DFT results

Formula  Space group  Case  Method  Theoretical electronic band gap [eV]
Ni2CoV3  P4/mmm  (110)-oriented surface, 3.5 Å thick film  DFT-PBEsol  0.0
GaInAlScO6  R3  -  GW (G₀W₀@PBE)  4.7
RuIr3  Fmmm  -  PBEsol+DMFT  0.0
InSc4SeS2  P2/m  -  HISS  0.0
ordered Ta0.2Nb0.8Mo  P4/mmm  (110)-oriented surface, 9.0 Å thick film  DFT-r2SCAN  0.0
Ba2SiSe3S2  Cm  -  DFT-HSE06  2.0
AlGaZn2Ca  Imm2  -  r2SCAN+rVV10  0.0
Ga2Mg3Ba  C2/m  (100)-oriented surface, 7.7 Å thick film  HSE03  0.0